DFT results

rigid-ion Morse (force field) predicts that Li₂ZnGe₂O₆ [P2] has an average volume per atom of 14.6 Å³ per atom.